Computed values

MgHfPt (No. 62) was studied in DFT (r2SCAN), where its ρλ product along the least favorable axis equals 24.7 ×10⁻¹⁶ Ω m².

MoCr (No. 74) was studied in DFT (r2SCAN), where its ρλ product along the least favorable axis equals 18.9 ×10⁻¹⁶ Ω m².

Li8BaAg4 (No. 139) was studied in DFT (r2SCAN), where its ρλ product along the least favorable axis equals 20.9 ×10⁻¹⁶ Ω m².

MoRuZn (No. 107) was studied in DFT (r2SCAN), where its ρλ product along the least favorable axis equals 20.6 ×10⁻¹⁶ Ω m².

Gd5Sn3O (I4/mcm) was studied in DFT (r2SCAN), where its ρλ product along the least favorable axis equals 132 ×10⁻¹⁶ Ω m² and its degree of spin polarization of the current equals 100 %.

Within DFT (r2SCAN), Fe3GeN (No. 115) is found to have a ρλ product along the least favorable axis of 51.3 ×10⁻¹⁶ Ω m².

Au4In3Ge (Pmm2) was studied in DFT (r2SCAN), where its ρλ product along the least favorable axis equals 20.1 ×10⁻¹⁶ Ω m².

Within DFT (r2SCAN), La2YS3 (No. 139) is found to have a ρλ product along the least favorable axis of 14.8 ×10⁻¹⁶ Ω m².